crystal & symmetry & system & theory & remark & result \\
\hline
MnFePtNi9 & P4mm, tetragonal & +1.2% shear, axes [110] and [001] & GGA-PBE & - & average nearest-neighbor distance 2.503 Å; smallest first-neighbour distance of manganese 2.516 Å; distance from manganese to the furthest atom in its first coordination sphere 2.548 Å \\
LaAgOSe & I41md, tetragonal & at 2 GPa & GGA-PBEsol & - & volumetric strain -2.523 % \\
Sn3S5Se & P3m1, trigonal & -2.25% biaxial strain parallel to (0001), zero out-of-plane strain & PBE0@PBE & - & theoretical bandgap 1.96 eV \\
MgZn3O4 & I-42m, tetragonal & biaxially strained by +0.75% in the (100) plane & PET-OMat-S (machine-learned potential) & - & mean atomic volume 12.4 Å³ per atom \\
Ge4Si & Imma, orthorhombic & biaxially strained by -3% in the (001) plane & GGA-PBEsol & - & mean atomic volume 21.3 Å³ per atom \\
hexagonal copper monoselenide & - & initial structure: P63/mmc & r²SCAN & - & electronic density of states near the Fermi level (within about 0.4 eV) 0.329 states/eV per atom \\
WFeCu2Sb2 & P4mm & +4.5% uniaxial strain along [110] & GGA-PBEsol & - & maximum spin magnetic moment on a single atom 1.927 Bohr magnetons; strain energy 17.58 meV atom⁻¹; uniaxial tensile stress (negative in compression) 7.421 GPa \\
MoRh9 & P-6m2, hexagonal & - & PET-MAD-S 1.6 (machine-learned potential) & without LO-TO splitting & highest optical phonon frequency at Γ 245 1/cm \\